First-principles data

| Compound | Space group | Method | Remark | Highest-frequency Γ mode without LO–TO splitting [cm^-1] |
|---|---|---|---|---|
| LiLuNiGe | F-43m | PET-OMat-S (machine-learned potential) | without LO-TO splitting | 387 |